Calculated properties

| Formula | Symmetry | Theory | Free-carrier plasma energy without interband screening [eV] | Minimum unscreened plasma energy over polarizations [eV] | First (lowest) plasmon energy [eV] | −ε′/ε″ (633 nm) | Solar absorptance at zero transmittance [%] | VLT (10 nm film) [%] |
|---|---|---|---|---|---|---|---|---|
| PaHCl | R3̄m | r2SCAN+rVV10 | 2.58 | 0.35 | 11.75 | 0.12 | 55 | 47 |